1. chalcopyrite CuAlSe2 (I-42d), Sc substituting for Cu, 1 in 8: BEEF-vdW (remark: doubtful: the moment doesn't fit the electron count, so bands are partly filled on this k-mesh) net spin moment of the cell 1.584 μB, largest spin moment on one atom 0.797 μB
2. YCuO3 (Pnma), Hf substituting for Y, 1 in 8: DFT-r2SCAN (remark: doubtful: the moment doesn't fit the electron count, so bands are partly filled on this k-mesh) net spin moment of the cell 0.852 μB, largest spin moment on one atom 0.089 μB
3. Sb2Se2Te (R-3m), V substituting for Sb, 1 in 14: N12-SX net spin moment of the cell 2 μB, largest spin moment on one atom 1.962 μB
4. ordered HfS0.75Se1.25 (Pm), Bi substituting for Se (Bi_{Se}) (site 2 of 5), substituted fraction x = 1/10: CAM-B3LYP (remark: doubtful) net spin moment of the cell 0.500 μB, largest spin moment on one atom 0.170 μB
5. SrLa2SnO6 (R3), Ce substituting for La (Ce_{La}) (site 2 of 2), substituted fraction x = 1/8: DFT-PBEsol net spin moment of the cell 0.939 μB, largest spin moment on one atom 0.849 μB
6. Ba2CuTeO6 (C2/m), neutral Ba vacancy (12-fold site), 40-atom cell: DFT-r2SCAN net spin moment of the cell 4 μB, largest spin moment on one atom 0.892 μB
7. LiCa2AgCl6 (R3), neutral Ag interstitial, 30-atom cell: DFT (LDA) (remark: doubtful) net spin moment of the cell 0.000 μB, largest spin moment on one atom 0.000 μB
8. LiH3Se2O6 (P1), neutral H vacancy (site 2 of 3), 72-atom cell: MGGAC net spin moment of the cell 1.024 μB, largest spin moment on one atom 0.304 μB
9. MgCu2O4 (Imma), N substituting for O (N_{O}) (next to 2 Cu and 2 Mg), N doping level: 12.5%: DFT-HSE06 net spin moment of the cell 5.031 μB, largest spin moment on one atom 1.002 μB
10. HfZrS2Se2 (P2/m), Bi substituting for Se (Bi_{Se}) (next to 3 Zr), substituted fraction x = 1/8: DFT-PBEsol (remark: doubtful) net spin moment of the cell 0.095 μB, largest spin moment on one atom 0.052 μB
11. CuSO4, Cl substituting for O (Cl_{O}) (1-fold site) in a sheet, substituted fraction x = 1/16: PBEsol+D3(BJ) (remark: not the ground state) net spin moment of the cell 3 μB, largest spin moment on one atom 0.520 μB
12. K4MnBr6 (R-3c), neutral K-site vacancy (V_{K}) (8-fold site), 44-atom supercell: DFT-PBEsol net spin moment of the cell 19 μB, largest spin moment on one atom 4.292 μB
13. Hf3Si3N8 (C2), neutral N-site vacancy (V_{N}) (site 4 of 4), 28-atom supercell: DFT-PBEsol net spin moment of the cell 0.932 μB, largest spin moment on one atom 0.302 μB
14. RbFeS2O8 (P-3), neutral S interstitial (S_{i}), 36-atom supercell: r²SCAN+rVV10 (remark: not the ground state) net spin moment of the cell 15 μB, largest spin moment on one atom 4.095 μB
15. Al3B3P4As2 (Cm), neutral As-site vacancy (V_{As}) (4-fold site), 48-atom supercell: DFT-r2SCAN net spin moment of the cell 1 μB, largest spin moment on one atom 0.313 μB
16. Y2MnNi3Ga4 (P-4m2), neutral Ga vacancy (site 2 of 3), 30-atom cell: DFT-PBEsol (remark: doubtful) net spin moment of the cell 8.133 μB
17. MgCdZnS3 (Cm), Ga substituting for Cd, 16.7% Ga: DFT-HSE06 (remark: doubtful) net spin moment of the cell 0.500 μB, largest spin moment on one atom 0.156 μB
18. zinc-blende GaAs (F-43m), Cu substituting for Ga, 1 in 16: DFT-PBEsol (remark: doubtful: the moment doesn't fit the electron count, so bands are partly filled on this k-mesh) net spin moment of the cell 0.866 μB, largest spin moment on one atom 0.115 μB
19. ordered AlP0.2Sb0.8 (I-4), neutral Al-site vacancy (V_{Al}) (next to 4 Sb), 40-atom supercell: DFT-PBEsol (remark: doubtful: the moment doesn't fit the electron count, so bands are partly filled on this k-mesh) net spin moment of the cell 0.745 μB, largest spin moment on one atom 0.056 μB
20. CdHg3Se4 (I-42m), As substituting for Se, 1 in 16: DFT-r2SCAN (remark: doubtful: the moment doesn't fit the electron count, so bands are partly filled on this k-mesh) net spin moment of the cell 0.500 μB, largest spin moment on one atom 0.117 μB
21. HfSnPtS6, Bi substituting for Pt (Bi_{Pt}) in a sheet, substituted fraction x = 1/4: DFT-HSE06 (remark: doubtful) net spin moment of the cell 1 μB
22. Ga4Al2PAs5 (Pm), neutral As-site vacancy (V_{As}) (site 5 of 5), 24-atom supercell: PBEsol+D3(BJ) (remark: doubtful: the moment doesn't fit the electron count, so bands are partly filled on this k-mesh) net spin moment of the cell 0.712 μB, largest spin moment on one atom 0.159 μB
23. NaAgIn2Te4 (I-42m), Sn substituting for In (Sn_{In}), substituted fraction x = 1/10: DFT-HSE06 (remark: doubtful) net spin moment of the cell 1 μB
24. MgZn6O7 (R3m), neutral Zn-site vacancy (V_{Zn}) (site 5 of 6), 42-atom supercell: DFT-PBEsol (remark: doubtful: the moment doesn't fit the electron count, so bands are partly filled on this k-mesh) net spin moment of the cell 1.84 μB, largest spin moment on one atom 0.323 μB
25. Al3NP2 (P3m1), neutral antisite P on the Al sublattice (P_{Al}) (site 1 of 6), 48-atom supercell: DFT-r2SCAN (remark: doubtful) net spin moment of the cell 0.126 μB, largest spin moment on one atom 0.032 μB
26. Al2CO (I-42d), neutral H interstitial (H_{i}), 32-atom supercell: N12-SX (remark: doubtful) net spin moment of the cell 0.250 μB, largest spin moment on one atom 0.009 μB
27. PtNi3O6 (R3), neutral Cu interstitial (Cu_{i}), 40-atom supercell: BLYP+U (remark: doubtful: the moment doesn't fit the electron count, so bands are partly filled on this k-mesh) net spin moment of the cell 2.744 μB, largest spin moment on one atom 1.698 μB
28. B1 HfC, Cr substituting for Hf (Cr_{Hf}), substituted fraction x = 1/16: DFT-r2SCAN (remark: doubtful) net spin moment of the cell 2.585 μB
29. CrFCl2 (Immm), S substituting for Cl (S_{Cl}), substituted fraction x = 1/16: DFT (LDA) net spin moment of the cell 1 μB, largest spin moment on one atom 2.979 μB
30. Sr4N2BrI (R-3m), C substituting for N, 1 in 8: DFT-PBEsol net spin moment of the cell 1 μB
31. monoclinic AlNbO4, Hf substituting for Al (Hf_{Al}), substituted fraction x = 1/6: DFT-PBEsol (remark: doubtful) net spin moment of the cell 0.486 μB, largest spin moment on one atom 0.071 μB
32. CaZrTeO6 (P312), N substituting for O (N_{O}), substituted fraction x = 1/18: r²SCAN+D3(BJ)-ATM net spin moment of the cell 1 μB, largest spin moment on one atom 0.718 μB